Task: estimate the DD-r2SCANH with spin-orbit coupling result for CaSeO4 (space group Ima2, no. 46).
Answer: E_g^dir − E_g (DD-r2SCANH) 0.12 eV

Q: What does DD-r2SCANH with spin-orbit coupling give for Ge3N4 (space group Cm, no. 8)?
A: The E_g^dir − E_g (DD-r2SCANH) is 0.00 eV.

Task: estimate the DD-r2SCANH with spin-orbit coupling result for InMgLaTe4 (space group I-4, no. 82).
Answer: E_g^dir − E_g (DD-r2SCANH) 0.04 eV

Task: estimate the DD-r2SCANH with spin-orbit coupling result for Ag2SiO3 (space group Aem2, no. 39).
Answer: E_g^dir − E_g (DD-r2SCANH) 0.62 eV

Q: What does DD-r2SCANH with spin-orbit coupling give for YPO4 (space group P-4m2, no. 115)?
A: The E_g^dir − E_g (DD-r2SCANH) is 0.00 eV.

Task: estimate the DD-r2SCANH with spin-orbit coupling result for BaO (space group P63mc, no. 186).
Answer: E_g^dir − E_g (DD-r2SCANH) 0.37 eV

Q: What does DD-r2SCANH with spin-orbit coupling give for Bi2O3 (space group Pnma, no. 62)?
A: The E_g^dir − E_g (DD-r2SCANH) is 0.53 eV.

Task: estimate the DD-r2SCANH with spin-orbit coupling result for InZnMgCuSe4 (space group I-4, no. 82).
Answer: E_g^dir − E_g (DD-r2SCANH) 0.00 eV